{"formula": "GeSb4Se4", "sg": "P-3m1, no. 164", "xc": "HSE", "mean atomic volume [A^3/atom]": 30}
{"formula": "Ag2CdSiTe3S(001) slab", "sg": "Cm, no. 8", "xc": "r2SCAN+rVV10", "remark": "may be polar", "E_surf [J/m²]": 0.7}
{"formula": "Y4Ir7Ge6", "sg": "Im-3m, no. 229", "xc": "the bands' velocities (r2SCAN, with PBEsol's spin-orbit correction)", "r2SCAN plasma frequency [eV]": 2.42}
{"formula": "RbPbAsO4", "sg": "Pnma", "xc": "r2SCAN+rVV10", "modulus of rigidity (G) [GPa]": 20, "Young modulus [GPa]": 50}
{"formula": "PbTi2O5", "sg": "C2, no. 5", "xc": "r²SCAN", "mean atomic volume [A^3/atom]": 12}
{"formula": "Al2Si2O7", "sg": "P21/c", "xc": "Slack's formula on r2SCAN's elastic constants", "lattice thermal conductivity estimated with the Slack equation at 300 K [W/m-K]": 12.8}
{"formula": "La2Pt3Si5", "sg": "Ibam, no. 72", "xc": "r²SCAN", "density [g/cm^3]": 9.22, "energy relative to competing phases [meV per atom]": -28, "cohesive energy [eV per atom]": 5.89, "N(EF) [per eV per atom]": 0.27}
{"formula": "K2PdSe2", "sg": "Immm", "xc": "r2SCAN's bands fitted to HSE06's (with spin-orbit coupling)", "bandgap of the input band structure (HSE06 with SOC) [eV]": 1.62}